Calculated properties

1. otherwise H-terminated InN(0001), reaction NH2* + H* → NH* + H2(g) (elimination from an adsorbed fragment; the group's H leaves with the other site's H) at two neighbouring top atoms (In-NH2 and In-H), H-covered to 0.75 monolayer, 1.30 nm² periodic surface cell: rev-vdW-DF2//r²SCAN+rVV10 (remark: not checked against measurements; the surface rearranged as it relaxed) reaction energy to the separated products 1.08 eV, energy of reaction to the adsorbed products (desorption not included) 1.00 eV, ΔE_des of the gaseous product 0.08 eV
2. the reaction BH3* + Br* → BH2* + HBr* on Mo(110): rev-vdW-DF2 (remark: not checked against measurements) ΔE_rxn (species adsorbed separately) 2.36 eV
3. amorphous Al2O3 with 7.2 OH per nm², reaction [C4H10O3P]* + Mo(PhEt)2 → [C4H10O3P]Mo(PhEt)* + PhEt (Mo(PhEt)2 = bis(ethylbenzene)molybdenum) at a full inhibitor layer of butylphosphonic acid (bound by BuPO3H2 + OH* → PC4H10O3* + H2O; 5.4 per nm²), 1.11 nm² cell: r²SCAN+rVV10 (remark: not checked against measurements; one patch of a glass that a learned potential made; the reference layer relaxed to a lower form; the separated products may be too high; the slab has a lower form) net reaction energy with reactants and products at infinite separation 2.58 eV
4. Si* + MoI4* → SiI* + MoI3* on Si-terminated Mo3Si(110): rev-vdW-DF2 (remark: this method puts whole depositions too far uphill) ΔE_rxn (species adsorbed separately) -0.47 eV
5. amorphous SiO2 with 4.1 OH per nm², reaction AcOH → OAc* + H* (by O-H scission, opening one of the surface's Si-O bonds; AcOH = acetic acid), 1.45 nm² cell: optB88-vdW//r²SCAN+rVV10 (remark: not checked against measurements; one patch of a glass that a learned potential made; the slab has a lower form) energy of the adsorbed products relative to the separated reactants -0.83 eV
6. reaction RhO(cod)* → Rh(cod)* + O* on Rh(111), cod: 1,5-cyclooctadiene: rev-vdW-DF2 (remark: this method puts whole depositions too far uphill) ΔE_rxn (species adsorbed separately) -0.12 eV
7. bare Pt(111), reaction HfCl4 → HfCl3* + Cl* at a full inhibitor layer of acetic acid (bound by AcOH → C2H3O2* + ½ H2; 7.2 per nm²), 1.67 nm² cell: optB88-vdW//r²SCAN+rVV10 (remark: not checked against measurements; includes a rearrangement of the surface; the inhibitors move aside, over an unknown barrier) energy of the adsorbed products relative to the separated reactants -1.69 eV
8. C2H5(a) → C2H4(a) + H(a) on the Si-terminated (10-12) face of NbSi2: r²SCAN+rVV10//rev-vdW-DF2 (remark: not checked against measurements) ΔE_rxn (species adsorbed separately) 0.18 eV